Simulation summary

| Compound | Symmetry | Case | Theory | Result |
|---|---|---|---|---|
| 2H-cuprous chromite | - | (10-11) surface plane, top layer half a layer of Cr, then O | r2SCAN+U | outward relaxation of surface Cr atoms relative to the slab center -0.35 Å |
| ordered Ba0.25Sr0.75O | Pm-3m, No. 221 | (100) surface plane, top layer Sr2O2, then BaSrO2, from the bulk band edges | r²SCAN | electron affinity χ 0.6 eV |
| orthorhombic neodymium orthoferrite | - | (100) surface plane, top layer 2 O, then Nd | r2SCAN+U | outward relaxation of surface O atoms relative to the slab center -0.25 Å |
| SrGe2O5 | P-1 | (110) surface, ending in 2 O over O | r²SCAN | occupied surface-state energy referenced to the valence band top 0.23 eV; half the trace of the surface stress tensor (tensile positive) 1.5 N/m |